First-principles data

Q: What does HSE give for a (110) slab of tetragonal Pt2 Sc1 Zn1 (space group P4/mmm) (7.0-Å-thick slab) (remark: doubtful: it includes the strain energy of another functional's geometry)?
A: The E$_{surf}$ is 1.21 J/m².

Q: What does HSE give for the (10-10) surface of SrNi3Ge2 (space group P63/mmc) (10.4 Å film)?
A: The N(E) within ~0.2 eV of E$_{F}$ is 0.465 states/eV per atom.